Computed values

| crystal | symmetry | method | result |
|---|---|---|---|
| AgNiF₃ | R3̄c | r2SCAN+U | m_h* (ab plane) 6.9 mₑ; hole effective mass along the c axis 31 mₑ |
| BaCaAu | Pbca | r²SCAN | DOS(E_F) 0.80 per eV per atom |